Computed values

crystal & symmetry & case & theory & work function [eV] \\
\hline
platinum copper arsenide (Pt6Cu5As) & #71 & (011) facet & r²SCAN & 4.94 \\
Zr-Ga compound Zr3Ga & #51 & (100) facet & r²SCAN & 3.76 \\
iridium silicide (Ir5Si4) & #164 & (0001) facet & r²SCAN & 5.31 \\
thorium beryllium gallium silicide (Th5Be4Ga2Si5) & #187 & (0001) facet & r²SCAN & 4.56 \\
(001) WGeSi surface & #129 & - & r²SCAN & 4.57 \\
Au2InAl3 & R-3m & (10-17) surface & r²SCAN & 4.31 \\
(10-17) La2NS surface & #166 & - & GGA-PBEsol & 2.25 \\
nickel copper antimonide (NiCuSb2) & #58 & (010) facet, no spin & r²SCAN & 4.55 \\
(211) CsCl-type HfCo surface & - & - & r²SCAN & 3.79 \\
barium iron oxide (BaFeO3) & #139 & (101) facet & r²SCAN & 5.04 \\
Zr-In-Bi compound Zr5InBi3 & #193 & (11-22) facet & r²SCAN & 3.93 \\
Mg-Rh-Sn compound MgRhSn2 & #62 & (201) facet & r²SCAN & 3.92 \\
Sc6HfZr2N6 & P-31m & (0001) surface & r2SCAN+rVV10 & 4.58 \\
potassium strontium aluminum silicide (K2SrAl4Si4) & #139 & (001) facet & r²SCAN & 1.57 \\
Mg-Ni compound Mg3Ni2 & #65 & (110) facet, no spin & r²SCAN & 3.20 \\
Hf-Ni-Pt compound Hf3NiPt2 & #63 & (111) facet, no spin & r²SCAN & 4.11 \\